Q: What does PBEsol on rescaled r2SCAN geometries give for brittle cleavage along a (110) sheet of Ge solutes occupying Si lattice sites in cubic Si (Fd$\bar{3}$m, no. 227) (1.19 Ge atoms/nm² (1 per 4 primitive surface cells), charge-neutral supercell, cleaved between atomic layers 1.92 Å apart) (remark: not checked against measurements)?
A: The change in rigid work of separation per Ge atom relative to the pure crystal is -0.20 eV, the maximum traction under rigid separation (estimated at the r2SCAN peak-traction opening) is 24.3 GPa and the estimated change in peak cohesive stress (σ$_{max}$ − σ$_{max}$,pure)/σ$_{max}$,pure at the r2SCAN peak-traction opening is -0.7 %.

Task: estimate the ωB97X-D3(BJ) result for gaseous Ga(SH) (name: (sulfanyl)gallium).
Answer: Ga partial atomic charge (Hirshfeld) 0.24 e and sum of Hirshfeld atomic charges over the SH fragment -0.24 e

Task: estimate the r2SCAN+rVV10 result for a shorted capacitor of tetragonal (P4mm) BaTiO3 (001) between RuO2-ended SrRuO3(001) electrodes (21 cation planes thick, ending in BaO, cubic perovskite SrRuO3 strained to fit the film, abrupt single-domain model, planes counted from the interface that the polarization points away from) (remark: not checked against measurements).
Answer: average Bader charge of the cations in cation plane 13 1.56 e, average Bader charge of the cations in cation plane 14 2.30 e, average Bader charge of the cations in cation plane 15 1.56 e, average Bader charge of the cations in cation plane 16 2.30 e, average Bader charge of the cations in cation plane 17 1.56 e and average Bader charge of the cations in cation plane 18 2.30 e

Q: What does r²SCAN give for H at an interstitial site in a-InGaZnO$_4$ (charge state +1, H forms a hydroxyl on an O with two Zn neighbours (2.07, 2.09 Å) and one In (2.26 Å), nearest other O 1.72 Å from H) (remark: a learned potential made the glass; this method's wavenumbers just missed their lab check)?
A: The harmonic O-H stretching frequency is 3264 1/cm, the O–H bond length is 0.988 Å and the H Bader charge is 0.61 e.

Task: estimate the optB88-vdW//r2SCAN+rVV10 result for the reaction O-H* + Hf(NMe2)4 → O-Hf(NMe2)3* + HNMe2 (Hf(NMe2)4 = tetrakis(dimethylamido)hafnium) at a full inhibitor layer of aniline (bound by aniline + OH* → C6H6N* + H2O; 4.2 per nm²) on amorphous HfO$_2$ with 6.7×10¹⁴ OH/cm² (1.19 nm² surface unit cell) (remark: not checked against measurements; a surface atom is drawn up, over an unknown barrier; an unconfirmed saddle; one patch of a glass that a learned potential made).
Answer: apparent barrier (transition state vs. separated reactants) 1.26 eV, E$_{TS}$ − E$_{IS}$, with the adsorbed state as initial state (IS) 2.23 eV and E$_{TS}$(inhibited) − E$_{TS}$(uninhibited), each at its best site 3.27 eV

Task: estimate the PBE0-D3(BJ) result for the gas-phase reaction Sc(triaz)3 → Sc(triaz)2 + triaz (triaz: 1,3-diisopropyltriazenido) (remark: not checked against measurements; the functionals disagree widely).
Answer: bond strength as the dissociation enthalpy at T = 298 K 436.2 kJ/mol and ΔrS(298 K, 1 bar) 279 J/(mol K)

Task: estimate the HSE06 (partly with r2SCAN force constants) + T-matrix and Boltzmann transport result for B-site Zn in boron nitride (BN) (F4̄3m) (defect charge +1, spin moment 2 μB, concentration 1·10²⁰ cm⁻³, neglecting scattering by free electrons and holes) (remark: the same calculation in r2SCAN missed its lab check on dopants that give free carriers; leaves out scattering by the defect's spin or reorientation; rough, as its spin state depends on the k-points).
Answer: phonon thermal conductivity at 300 K with the defect's mass mismatch but unchanged force constants 388 W/(m K)

Task: estimate the ωB97X-D3(BJ) result for gaseous SiFCl2Br⁻ (doublet, anion of: bromodichlorofluorosilane).
Answer: R_Si–F 1.621 Å, distance from the Si centre to the nearest ligand Cl atom 2.111 Å, largest Si–Cl separation between centre and ligand 2.218 Å, R_Si–Br 2.468 Å, smallest ∠(Br–Si–Cl) 99 deg and maximum Br–Si–Cl valence angle 156 deg

Task: estimate the CCSD(T)//ωB97X-D3(BJ) result for the process SnOCl(g) + e⁻ → SnCl(g) + O⁺(g) + 2e⁻ (remark: not checked against measurements).
Answer: thermodynamic energy threshold E$_{thr}$ at 0 K 16.85 eV

Task: estimate the r2SCAN + transition-state theory with a kT/h prefactor result for a near-interface Si dangling-bond defect backed by one N and two C at nitrided SiO₂ on 4H-SiC(112̄0) (0.6 Å into the 4H-SiC from interface 2, total charge 0, reaction: Si• + H2O → Si-OH + H) (remark: one path at one site in one model; the bonds that change differ from those named; an end point may not be fully relaxed; not checked against measurements).
Answer: log10(k$_{reverse}$ [s⁻¹]) at 125 °C, incl. ZPE 2.2 and log10(k$_{reverse}$ [s⁻¹]) at 400 °C, incl. ZPE 6.8

Q: What does r2SCAN+rVV10 with HSE06 band edges give for a substitutional Si atom (Si$_\text{Te}$) in Te-I (remark: a further charge may be stable; this method missed its lab check)?
A: The highest thermodynamically stable charge state is 0.00 e and the lowest stable net charge is -2 e.

Task: estimate the HSE06 result for N occupying the oxygen site in amorphous 2:3:1 In-Ga-Zn oxide (O site, pre-defect bonds 1.87/2.04 Å to Ga and 2.26/2.41 Å to In, E$_F$ = E$_C$, vs. ½N$_2$ and ½O$_2$) (remark: a learned potential made the glass; not checked against measurements, and a related check on crystals missed; one site in one model; may include the glass's own relaxation).
Answer: defect formation energy, q = +1 6.02 eV and defect formation energy, q = -1 3.52 eV

Q: What does transition-state theory on rev-vdW-DF2//r2SCAN+rVV10 give for the etch step HCl(g) → Cl (on 1 Al and 2 Ni) + H (on 1 Al and 1 Ni) (HCl breaking its H-Cl bond) on bare NiAl(110) (0.92 nm² cell) (remark: not checked against measurements)?
A: The log10 r (r in s⁻¹ per free site) from the gas phase at 1 Torr, 250 °C is 4.9, the log10 r (r in s⁻¹ per free site) from the gas phase at 1 Torr, 600 °C is 4.4, the log10 k (k in s⁻¹) at 25 °C, starting from the adsorbed state is 11.2 and the log10 k (k in s⁻¹) at 250 °C, starting from the adsorbed state is 11.5.

Task: estimate the r2SCAN+rVV10 result for the reaction O-H* + Hf(NEtMe)4 → O-Hf(NEtMe)3* + HNEtMe (first ligand exchange) on hydroxylated wurtzite ZnO(0001), with 5.6 bridging OH per nm² (1.08 nm² cell) (remark: not checked against measurements; other bonds change too; the polar slab has an unscreened field).
Answer: E(separated products) − E(separated reactants) -2.77 eV, energy change from separated reactants to products still adsorbed on the surface -3.41 eV and product desorption energy 0.63 eV

Q: What does HSE06 on r2SCAN+rVV10 geometries give for monoclinic P21/c Hf$_{0.5}$Zr$_{0.5}$O$_2$ with 6.25% cation-site Al doping and 1.56% of O sites vacant for charge compensation (coherent with the (001) plane of the polar phase at -2% biaxial strain, in its own most stable orientation, one SQS supercell (Hf$_{15}$Zr$_{15}$Al$_2$O$_{63}$)) (remark: not checked against measurements)?
A: The energy relative to the polar o-phase (Pca2_1) film is -46.3 meV per formula unit.

Task: estimate the PBE0-D3(BJ) on r2SCAN+rVV10 geometries result for one He atom in amorphous phase of Al$_2$O$_3$ (bottleneck geometry for a single cell: centre to nearest atom of the empty glass 1.91 Å, ring composition 4 Al and 4 O, shortest guest–glass separation He···O 2.05 Å) (remark: not checked against measurements; a learned potential made the glass).
Answer: percolation barrier for permeation through the glass, measured from the free gas 1.51 eV and diffusion energy barrier ΔE$_{diff}$ (top of the easiest pathway through the glass, with the lowest-energy site as zero) 1.35 eV